First-principles data

r2SCAN meta-GGA gives Tl2FePuO8 [P-1] a Fe–O nearest-neighbor distance of 1.82 Å, a Pu–O nearest-neighbor distance of 1.88 Å and a Tl–O nearest-neighbor distance of 2.14 Å.

r²SCAN+rVV10 predicts that C$_8$H$_{11}$BF$_4$N$_6$O$_2$ [No. 2] has a H–N nearest-neighbor distance of 1.01 Å, a C–H nearest-neighbor distance of 1.08 Å, a C–O nearest-neighbor distance of 1.24 Å, a C–N nearest-neighbor distance of 1.31 Å and a B–F nearest-neighbor distance of 1.39 Å.

r²SCAN+rVV10 predicts that BaGeS3 [P21/c] has a Ge–S nearest-neighbor distance of 2.15 Å and a Ba–S nearest-neighbor distance of 3.15 Å.

r2SCAN meta-GGA gives Ba$_2$Cu$_2$PuS$_5$ [No. 12] a Cu–S nearest-neighbor distance of 2.31 Å, a Pu–S nearest-neighbor distance of 2.68 Å and a Ba–S nearest-neighbor distance of 3.09 Å.

r²SCAN+rVV10 predicts that RbPbIBr2 [P4/mbm] has a Pb–Br nearest-neighbor distance of 2.98 Å, a Pb–I nearest-neighbor distance of 3.16 Å and a Rb–Br nearest-neighbor distance of 3.68 Å.

r²SCAN+rVV10 predicts that rocksalt AmSe has an Am–Se nearest-neighbor distance of 3.00 Å.

r2SCAN meta-GGA predicts that Sr$_2$CuAuAl$_4$ [No. 38] has a Cu–Al nearest-neighbor distance of 2.49 Å, an Au–Al nearest-neighbor distance of 2.61 Å, a Sr–Cu nearest-neighbor distance of 3.19 Å and a Sr–Au nearest-neighbor distance of 3.20 Å.

r²SCAN+U predicts that Rb3WF7 [P4/mbm] has a W–F nearest-neighbor distance of 1.95 Å and a Rb–F nearest-neighbor distance of 2.76 Å.

r2SCAN meta-GGA predicts that Fr$_2$KYF$_6$ [No. 225] has an Y–F nearest-neighbor distance of 2.17 Å, a K–F nearest-neighbor distance of 2.58 Å and a Fr–F nearest-neighbor distance of 3.37 Å.

r2SCAN meta-GGA gives ZrPd7Ga2 [I4/mmm] a Pd–Ga nearest-neighbor distance of 2.51 Å, a first-neighbor distance r(Pd–Pd) of 2.82 Å and a Zr–Pd nearest-neighbor distance of 2.82 Å.

r2SCAN meta-GGA gives CaY$_3$Ir$_8$ [No. 160] a first-neighbor distance r(Ir–Ir) of 2.65 Å, an Y–Ir nearest-neighbor distance of 3.09 Å and a Ca–Ir nearest-neighbor distance of 3.12 Å.

r2SCAN meta-GGA gives Li$_2$PdP$_2$O$_7$ [No. 74] a P–O nearest-neighbor distance of 1.50 Å, a Li–O nearest-neighbor distance of 1.94 Å and a Pd–O nearest-neighbor distance of 2.03 Å.

r2SCAN meta-GGA predicts that NaLi$_2$PbF$_8$ [No. 10] has a Li–F nearest-neighbor distance of 1.92 Å, a first-neighbor distance r(F–F) of 2.03 Å, a Pb–F nearest-neighbor distance of 2.07 Å and a Na–F nearest-neighbor distance of 2.27 Å.

r2SCAN meta-GGA predicts that KAsP2O8 [R-3] has a P–O nearest-neighbor distance of 1.48 Å, an As–O nearest-neighbor distance of 1.81 Å and a K–O nearest-neighbor distance of 2.89 Å.

r2SCAN meta-GGA predicts that ordered ScGa$_{2.5}$Al$_{0.5}$ [No. 55] has a Ga–Al nearest-neighbor distance of 2.84 Å and a Sc–Ga nearest-neighbor distance of 2.86 Å.

r²SCAN+U gives MnNbO$_4$ [No. 12] a Nb–O nearest-neighbor distance of 1.76 Å and a Mn–O nearest-neighbor distance of 1.89 Å.